First-principles data

Sc2Hf3N4 in P-3m1, (10-10) surface, 5.5 Å film
functional: HSE06
vacuum work function: 3.81 eV

ScTiNi in Pnma, (001) surface, 14.7 Å film
functional: GGA-PBEsol
vacuum work function: 3.08 eV

BaAg3Sn intermetallic in I4mm, (100) face, 9.9 Å film
functional: GGA-PBEsol
vacuum work function: 3.61 eV

ScNb2Si2 (scandium niobium silicide) in P4/mbm, (100) face, 17.1 Å film
functional: r²SCAN
vacuum work function: 3.85 eV

Y2AgSe (yttrium silver selenide) in Cmcm, (001) face, 4.1 Å film
functional: MS-PBEl
vacuum work function: 3.07 eV

YPd2Sb (yttrium palladium antimonide) in P63/mmc, (10-10) face, 11.7 Å film
functional: HSE03
vacuum work function: 3.50 eV

MgHfSn2 in R-3m, (11-20) surface, 8.3 Å film
functional: MVS
vacuum work function: 3.83 eV

BaPd4Ge4 (barium palladium germanide) in I4/m, (001) face, 4.8 Å film
functional: r²SCAN
vacuum work function: 4.66 eV